Computed values

Q: What does r2SCAN ΔSCF on r2SCAN+rVV10 geometries give for a Ta atom (bonded to 5 Cl, and to O of the surface) of intact adsorbed TaCl5 on α-SiO2(0001) (quartz) with 9.7 geminal Si–OH groups per nm² (coverage 0.70 per nm²) (remark: not checked against measurements; less sure for a transition metal in a compound)?
A: The shift in Ta 4f7/2 core ionisation energy relative to tantalum attached to 5 Cl in TaCl5 gas is -0.80 eV, the initial-state contribution to the Ta 4f7/2 core-level shift relative to Ta bonded to 5 Cl in gas-phase TaCl5 is -0.04 eV and the screening contribution to the Ta 4f7/2 binding energy shift with respect to Ta bound to 5 Cl atoms in gaseous TaCl5 is -0.76 eV.

Task: estimate the PBEsol ΔSCF on r2SCAN+rVV10 geometries result for a surface Ta atom (bonded to 5 N, and to As of the adsorbate; 0.6 Å below the adsorbate-free surface's top heavy atom; one of 2 alike) beside reacted AsH3 (split into AsH2 (on Ta) and H (on Ta)) on clean (100) facet of the cubic polymorph of TaN (distorted structure) (coverage 0.65 per nm²) (remark: its lab check passed, but had no case like this; the thin slab distorts; the surface is metastable, as it has a lower form; the slab is probably too thin, so it may be 0.4 eV off; other products may be lower).
Answer: Ta 4f7/2 chemical shift referenced to the substrate's own Ta 4f7/2 line -0.33 eV